DFT results

When a (001) slab of cubic RhPSe (space group No. 198) (11.6-Å-thick slab) is calculated with MGGAC, the IP is 5.45 eV.
When a (100) slab of monoclinic K$_{2}$CdCl$_{4}$ (space group No. 12) (11.5-Å-thick slab) is calculated with optB88-vdW, the IP is 6.40 eV.
When a sheet of HRhS$_{2}$ is calculated with vdW-DF3-opt2, the IP is 5.66 eV.
When a sheet of SiSbTe3 (space group R-3) (2-layer-thick film) is calculated with r2SCAN+D3(BJ), the IP is 4.92 eV.
We ran DFT (LDA) on a sheet of rhombohedral Na$_{2}$PtI$_{6}$ (space group No. 148) (2-layer slab) and found that its IP is 6.51 eV.
We ran vdW-DF2 on a sheet of trigonal Nb$_{3}$TeCl$_{7}$ (space group No. 164) (2-layer slab) and found that its IP is 5.57 eV.
When a (11$\bar{2}$0) slab of hexagonal KCrO$_{2}$ (space group No. 194) (4.6-Å-thick slab) is calculated with DFT-r2SCAN (remark: not the ground state), the IP is 2.19 eV.
When a (001) slab of monoclinic InGa$_{2}$AlSe$_{6}$ (space group No. 15) (9.8-Å-thick slab) is calculated with DFT-r2SCAN, the IP is 6.25 eV.
We ran HISS on a (001) slab of monoclinic MnSe$_{2}$O$_{5}$ (space group No. 15) (5.1-Å-thick slab) and found that its IP is 7.00 eV.
We ran vdW-DF-cx on a (110) slab of orthorhombic ZnV$_{2}$O$_{6}$ (space group No. 38) (3.7-Å-thick slab) and found that its IP is 7.60 eV.
We ran mBEEF on a (100) slab of orthorhombic AgSbS (space group No. 62) (18.5-Å-thick slab) and found that its IP is 5.01 eV.
We ran DFT-r2SCAN on a (010) slab of orthorhombic InTiF$_{5}$ (space group No. 44) (8.9-Å-thick slab) and found that its IP is 7.05 eV.
We ran DFT-HSE06 on a (11$\bar{2}$0) slab of rhombohedral ZnHfN$_{2}$ (space group No. 166) (5.0-Å-thick slab) and found that its IP is 4.50 eV.
We ran DFT-PBEsol on a neutral Se vacancy in a sheet of WMoS3Se (36-atom cell) (remark: doubtful) and found that its IP is 5.89 eV.
When a (100) slab of monoclinic BaSn$_{2}$Te$_{3}$ (space group No. 15) (14.0-Å-thick slab) is calculated with DFT-r2SCAN, the IP is 5.54 eV.
When a (100) slab of tetragonal AgCuIn$_{2}$Te$_{4}$ (space group No. 121) (12.6-Å-thick slab) is calculated with DFT-PBEsol, the IP is 5.07 eV.
When the (001) surface of Ra2PdO3 (space group Immm) (6.7 Å film) is calculated with DFT-r2SCAN, the IP is 2.09 eV.
When a (100) slab of tetragonal Cs$_{2}$CuAuBr$_{6}$ (space group No. 139) (3.8-Å-thick slab) is calculated with DFT-HSE06, the IP is 6.22 eV.
We ran r2SCAN+rVV10 on a sheet of trigonal Li$_{2}$PtBr$_{6}$ (space group No. 162) (3-layer slab) and found that its IP is 7.27 eV.
We ran DFT-HSE06 on a (110) slab of orthorhombic Cs$_{2}$Rh$_{2}$NiS$_{4}$ (space group No. 69) (5.1-Å-thick slab) (remark: doubtful) and found that its IP is 3.42 eV.
We ran DFT-PBEsol on a (010) slab of monoclinic In$_{5}$NP$_{2}$As$_{2}$ (space group No. 8) (6.1-Å-thick slab) and found that its IP is 5.18 eV.
We ran DFT-r2SCAN on a (100) film of HgZnSe2 (about 11 Å thick ({10-10} on the underlying hexagonal axes), with S for the outermost Se) and found that its IP is 5.89 eV.
We ran DFT-r2SCAN on a (100) slab of orthorhombic Cd$_{4}$ZnS$_{4}$Se (space group No. 44) (8.1-Å-thick slab) and found that its IP is 6.04 eV.
When a (010) slab of monoclinic Cs$_{3}$IrF$_{6}$ (space group No. 12) (6.4-Å-thick slab) is calculated with DFT-r2SCAN, the IP is 3.41 eV.
We ran HSEsol on a (001) slab of tetragonal AuInTe$_{2}$ (space group No. 121) (13.8-Å-thick slab) and found that its IP is 6.07 eV.
When As substituting for P (As$_\text{P}$) in a sheet of NaAlP$_{2}$Se$_{6}$ (7.14% As substitution) is calculated with DFT-HSE06, the IP is 6.78 eV.
When a sheet of ZrSnS$_{4}$ is calculated with GAM, the IP is 6.70 eV.
When a (100) slab of tetragonal FrTl$_{2}$Cl$_{3}$ (space group No. 139) (7.0-Å-thick slab) is calculated with mBEEF, the IP is 5.81 eV.
When a (11$\bar{2}$0) slab of hexagonal ZnMoN$_{2}$ (space group No. 194) (7.2-Å-thick slab) is calculated with r2SCAN+rVV10, the IP is 4.06 eV.
We ran DFT-PBEsol on the (100) surface of SnGeO4 (space group Pmmm) (7.6 Å film) and found that its IP is 6.56 eV.
When the (100) surface of Fr2AgAuCl6 (space group I4/mmm) (14.5 Å film) is calculated with r2SCAN+rVV10, the IP is 6.48 eV.
We ran DFT-r2SCAN on the (010) surface of BaAgSbSe3 (space group P21/m) (10.6 Å film) and found that its IP is 4.37 eV.